{"formula": "Zn3MoN4 (zinc molybdenum nitride)", "sg": "Pmn2_1", "case": "(0 0 1) surface, terminated by 3 N over Zn3Mo, from the bulk band edges", "xc": "DFT (r2SCAN)", "electron affinity (EA) [eV]": 4.10}
{"formula": "Sr2V0.375Sn0.625O4", "sg": "I4/mmm", "case": "disordered solid solution", "xc": "r²SCAN+U", "alloy formation energy relative to the end members [meV per atom]": 6.2, "interaction parameter Ω [eV per shared site]": 0.186, "net spin magnetization [μB/atom]": 0.00, "density ρ [g/cm^3]": 5.51, "volume expansion relative to Vegard's rule [%]": 0.3}
{"formula": "GeNb2Te4", "sg": "P2_1/c", "case": "Ge vacancy (VGe)", "xc": "r²SCAN+rVV10 with HSE06 band edges", "remark": "further charges may be stable", "number of unpaired electrons in the -1 charge state": 1}
{"formula": "Mn6Ga2C (manganese gallium carbide)", "sg": "P4/mmm", "case": "(1 0 1) surface, terminated by a half layer of Mn over MnGa", "xc": "DFT (r2SCAN)", "scalar surface stress ½ Tr f (positive if tensile) [N/m]": 1.0}